Computed values

Task: estimate the GGA-PBE result for tetragonal NiLiO$_2$ [I4$_1$/amd].
Answer: volume 8 Å³/atom